crystal & space group & system & theory & remark & result \\
\hline
SiH$_2$Br$_2$(ads) on Si-terminated MoSi$_2$(112), tetragonal phase & - & - & r²SCAN+rVV10//rev-vdW-DF2 & the same calculation in rev-vdW-DF2 missed its lab check & adsorption energy (negative if bound) -0.49 eV; formation energy (against HBr(g), SiH4(g) and H2(g)) -2.08 eV \\
the first transition state in the aqueous cleavage of the B-O bond of B(OH)F-OSi(OH)3 (a cluster model of borosilicate glass) by F⁻ & - & 3 further explicit waters, etchant at 1 mol/L, associative path; at this point: B-F forms & B3LYP-D4/C-PCM & - & B-O distance (bond to the leaving group) 1.363 Å; magnitude of the imaginary frequency 74 cm-1; B-F distance (forming bond) 2.270 Å; angle between the forming bond and the bond to the leaving group 96 degrees \\
NiCp2 adsorbed on Ru(0001), with a quarter layer of O in hcp hollows (2×2) & - & coverage 0.99 per nm², intact & r²SCAN+rVV10 & partly dissociated, with a bond stretched by over 18% & shortest bond from adsorbate C to surface Ru 2.22 Å; shortest bond from adsorbate H to surface Ru 2.02 Å; shortest bond from adsorbate Ni to surface O 1.97 Å; largest change in Ni-C bond length on adsorption 1.478 Å; largest change in C-C bond length on adsorption -0.055 Å; largest change in C-H bond length on adsorption 0.032 Å \\
isolated F⁰–Hf⁰ atom pair & - & lowest of the calculated electronic states & scalar-relativistic r²SCAN & - & energy of the next electron configuration found above the lowest (0.4 Å apart) 0.45 eV; energy of the next electron configuration found above the lowest (0.45 Å apart) 0.57 eV; energy of the next electron configuration found above the lowest (0.7 Å apart) 0.24 eV; energy of the next electron configuration found above the lowest (0.8 Å apart) 0.74 eV; energy of the next electron configuration found above the lowest (0.9 Å apart) 0.69 eV; energy of the next electron configuration found above the lowest (1 Å apart) 0.20 eV \\
the gas-phase reaction MoO2I → MoOI + O & - & - & a collision-limit estimate on ωB97M-V//PBE0-D3(BJ) with Lindemann falloff & not checked against measurements & log10 of an upper bound on the rate constant in s⁻¹ (300 °C, in 100 Pa of N2) -39.3 \\
Ge-H oxidation of Ge(GeH$_3$)$_3$-H (Ge cluster model) by H$_2$O$_2$(aq) & - & microsolvated by 3 additional waters, 1 mol/L etchant, concerted oxidation & ωB97M-V/SMD//B3LYP-D4 & this method missed its lab check; B3LYP-D4 and ωB97M-V disagree, so the saddle may be misplaced; probably too high, as this functional overestimates saddles with a long O-O bond; ωB97M-V's barriers for Ge and SiGe are far above those from measured etch rates & Gibbs energy barrier at 25 °C (largest rise from the reactants or any minimum reached first) 152.2 kJ/mol; log10 of the Eyring rate per bond in s⁻¹ (25 °C, 1 mol/L of etchant) -13.9; log10 of the second-order Eyring rate constant per bond in L mol⁻¹ s⁻¹ (25 °C, dilute limit) -13.9 \\
GeO$_2$ in the amorphous state & - & reaction Ge-O + HF → Ge-F + H-O of one molecule with one Ge-O bond, at one 1.76 Å bond picked as typical, with the attacked Ge bonded to O at 1.75, O at 1.76, O at 1.77 and O at 1.77 Å, and the leaving O to 2 Ge at an angle of 126° to the bond & PBE0-D3(BJ) on r²SCAN+rVV10 geometries & barely checked against measurements; a learned potential made the glass; probably about 0.2 eV too low, to judge by coupled cluster on molecules; the attacked bond doesn't fully break & transition-state energy (relative to the free gas and the empty glass) 0.65 eV; activation barrier (from the molecule's lowest state beside the bond) 1.09 eV \\
tetragonal (P42/nmc) Hf0.5Zr0.5O2 with Al on 6.25% of the cation sites and compensating vacancies on 1.56% of the O sites & - & clamped to the polar phase's (111) plane at +3% biaxial strain, in its own lowest orientation, one quasi-random Hf15Zr15Al2O63 cell & r²SCAN+rVV10 & not checked against measurements; the tetragonal cell is distorted, and is tetragonal only on average & mean optical permittivity 4.74 \\
the gas-phase reaction TaF5(PMe3) → TaF5 + PMe3 & - & - & a collision-limit estimate on r²SCAN-D4//PBE0-D3(BJ) & not checked against measurements & log10 of an upper bound on the high-pressure rate constant in s⁻¹ (200 °C) 4.1; log10 of an upper bound on the high-pressure rate constant in s⁻¹ (300 °C) 6.4; log10 of an upper bound on the high-pressure rate constant in s⁻¹ (400 °C) 8.0 \\
substitutional Hf on the W site next to Se vacancy in freestanding 2H-WSe$_2$ monolayer & - & - & HSE & a lower bound, as the guest's own compounds aren't counted; not checked against measurements & formation energy when neutral (W-rich, with Hf from hcp Hf) 0.98 eV; formation energy when neutral (Se-rich, with Hf from hcp Hf) 0.01 eV \\
amorphous Ta$_2$O$_5$ film surface with an areal OH density of 4.7/nm² & - & reaction O-H* + Ru(tmm)(CO)3 → O-Ru(CO)3(tmm·H)* (Ru(tmm)(CO)3 = tricarbonyl(trimethylenemethane)ruthenium) at a full inhibitor layer of bis(dimethylamino)dimethylsilane (bound by SiMe2(NMe2)2 + H* → SiC4H12N* + C2H7N; 3.1 per nm²), surface cell area 1.27 nm², p = 10 Pa & transition-state theory on optB88-vdW//r²SCAN+rVV10 & not checked against measurements; an upper limit; from a constrained structure, not a true saddle; one patch of a glass that a learned potential made; the final products' energy is unknown; the slab has a lower form; the true top may be higher; with estimated vibrations & log10 of the net rate per site in s⁻¹, ignoring competing reactions (150 °C) -24.4; log10 of the net rate per site in s⁻¹, ignoring competing reactions (250 °C) -19.9; log10 of the net rate per site in s⁻¹, ignoring competing reactions (350 °C) -16.8 \\
surface-hydroxylated (0001) α-Al$_2$O$_3$ (areal density of bridging OH = 15.3 nm⁻²) & - & surface O atom (bonded to H and Al, and to W of the adsorbate; donating an H bond to O; 0.5 Å above the adsorbate-free surface's top heavy atom) beside intact adsorbed WF6, adsorbed at an areal density of 0.73/nm² & r²SCAN ΔSCF on r²SCAN+rVV10 geometries & its lab check passed, but had no case like this; a bond of the surface opens & core-level O 1s binding energy (from the vacuum level of the adsorbate-free surface, calibrated to one measured line) 536.55 eV; core-level O 1s binding-energy shift (relative to the substrate's own line) 2.31 eV; initial-state part of the O 1s shift (relative to the substrate's own line) 2.45 eV; final-state (screening) part of the O 1s shift (relative to the substrate's own line) -0.14 eV \\
gas-phase dissociative electron attachment e⁻ + NHMe → NMe + H⁻ & - & parent molecule: methylaminyl radical & r²SCAN-D4//ωB97X-D3(BJ) & not checked against measurements & thermochemical threshold energy at 0 K 2.82 eV \\
monoclinic zirconium dioxide & P2$_1$/c, monoclinic & Nb$_{Zr}$–H$_{i}$ center, charge -1, C1 symmetry, local vibrational mode: the 3rd highest of 3 & RPBE at r²SCAN's lattice & - & harmonic wavenumber 946 cm-1 \\
gaseous CH2FBr⁺ & - & doublet, cation of: bromofluoromethane & ωB97X-D3(BJ) & - & H-C-H angle 114 degrees \\
the gas-phase reaction SiCl3(NiPr2) → SiHCl3 + iPrN=CMe2 & - & - & ωB97M(2)//PBE0-D3(BJ) & not checked against measurements & activation enthalpy at 298 K (one step) 277.8 kJ/mol \\
Si$_2$N$_2$O (disilicon dinitride oxide) & Cmc2$_1$, orthorhombic & Ge$_{Si}$ defect, charge -1, spin 1/2, about C1 symmetry, nucleus: Si with 1 O at 1.63 Å and 3 N at 1.69 to 1.74 Å, 3.1 Å from the atom with the most spin & r²SCAN on HSE06 geometries & this charge is never the stable one; the isotropic part lacks core polarization & isotropic ²⁹Si hyperfine coupling a -9.83 MHz; axial ²⁹Si hyperfine coupling b (A∥ = a + 2b) -1.18 MHz \\
InGaZnO$_4$ in the amorphous state & - & O atom (bonded to 2 In and 1 Ga; 2.53 Å from the defect) at an O vacancy (charge +2; the missing O was bonded to 3 In and 1 Zn; nearest metals Zn at 1.7 Å, In at 2.2 Å, In at 2.3 Å, Ga at 3.1 Å and Ga at 3.3 Å) & LAK on r²SCAN geometries & such values missed their lab check; a learned potential made the glass; includes a lasting rearrangement of the glass & quadrupole coupling C_Q of ¹⁷O 4.97 MHz \\
AbA BcB-stacked WS$_2$ bilayer at 0° twist & - & 0.5 GPa out-of-plane compression, bottom-to-top site notation, anions capitalized & rev-vdW-DF2 & not checked against measurements & valence band maximum relative to the vacuum above -5.548 eV; conduction band minimum relative to the vacuum above -4.170 eV \\
the C54 TiSi2(001) / CsCl-type IrAl(110) junction & - & listed from the bottom up, matched at 5:8 surface cells, strained by up to 1.2%, each crystal's close-packed rows turned from the last one's by 23°, with a the shortest axis and c the longest & RPBE & the same calculation in r2SCAN missed its lab check; an idealized interface & work of adhesion (between the lower TiSi2 and the upper IrAl) 2.42 J/m² \\
OH on an otherwise clean Cu(111) surface & - & molecular adsorbate, areal density 1.14 nm⁻² & r²SCAN+rVV10 & this method missed its lab check & adsorption energy (negative if bound) -3.21 eV \\
amorphous In-Ga-Zn oxide (In:Ga:Zn = 1:3:2) & - & O atom (bonded to 2 In and 2 Ga; 3.36 Å from the defect) at an O vacancy holding one H (charge -1; as H on metal; the missing O was bonded to 2 In, 1 Ga and 1 Zn; nearest metals In at 2.0 Å, In at 2.2 Å, Ga at 2.2 Å, Zn at 2.3 Å and Ga at 3.5 Å) & HSE06 on r²SCAN geometries & such values missed their lab check; a learned potential made the glass; metals trap two of the electrons, and in HSE06 such forms are almost never as stable as charge +1 & quadrupole coupling C_Q of ¹⁷O 2.85 MHz \\
amorphous In-Ga-Zn-O (In:Ga:Zn = 3:1:2) & - & O atom (bonded to 2 In and 1 Ga; 3.99 Å from the defect) at an O vacancy (charge 0; the missing O was bonded to 3 In and 1 Zn; nearest metals Zn at 1.6 Å, In at 1.9 Å, In at 2.5 Å, In at 2.9 Å and In at 3.1 Å) & r²SCAN & such values missed their lab check; a learned potential made the glass; it may ionize in a larger cell & quadrupole coupling C_Q of ¹⁷O 5.54 MHz; field-gradient asymmetry η 0.14 \\
gas-phase dissociation AcOEt → OEt + CH3CO & - & parent molecule: ethyl acetate & ωB97M-V//ωB97X-D3(BJ) & not checked against measurements; a structure keeps a stray imaginary mode & bond dissociation energy at 0 K 4.17 eV \\